Calculated properties

formula, symmetry, case, method, largest spin moment on one atom [μB]
TiK2F5, Immm, "(100) surface plane, 8.0 Å film", HSE, 0.776